{"formula": "cotunnite-type strontium hydride", "sg": "Pnma, #62", "case": "(001) face, film thickness 14.4 Å", "xc": "optB88-vdW", "computed minimum vertical band gap [eV]": 3.166}
{"formula": "w-indium nitride", "case": "neutral O at an interstitial site (O(i)), in the indium-rich limit, using a cell of 36 atoms", "xc": "DFT-LDA", "remark": "doubtful: it includes the strain energy of another functional's geometry", "formation enthalpy [eV]": -0.02}
{"formula": "rock salt titanium nitride", "sg": "Fm-3m, #225", "xc": "SevenNet-l3i5 (machine-learned potential)", "bulk modulus B_0 [GPa]": 290, "measured": "bulk modulus = 325 GPa (cubic)"}
{"formula": "Li3InGa", "sg": "R3m", "xc": "PET-OMat-S (machine-learned potential)", "elastic stiffness constant C44 [GPa]": 23.42}
{"formula": "ordered In0.5Al1.5O3", "sg": "R3, #146", "xc": "DFT (PBE)", "remark": "doubtful: it includes the strain energy of another functional's geometry", "formation energy [eV per atom]": -2.54}
{"formula": "antifluorite lithium selenide", "case": "(110) face, film thickness 4.3 Å", "xc": "RPBE", "remark": "doubtful: it includes the strain energy of another functional's geometry", "E_surf [J/m2]": 0.43}
{"formula": "NiPdGe2", "sg": "Pmn2_1, #31", "xc": "DFT (PBE)", "formation energy [eV per atom]": -0.35}
{"formula": "Ti4Al2CN", "sg": "P-3m1", "case": "neutral Al vacancy, 32-atom cell, from the pure elements", "xc": "DFT (PBE)", "formation enthalpy [eV]": 3.04}